Computed values

Compound; Case; Method; Remark; Franck–Condon shift dFC in charge state -1, from the geometry of charge state 0 [eV]
baddeleyite-type HfO₂; H–H defect pair (Hᵢ–Hᵢ), net spin 0 μB at charge 0 and 1 μB at charge -1; HSE06 hybrid DFT; "one charge is never the lowest (negative U); from an extrapolated curve; such values missed their lab check"; 1.13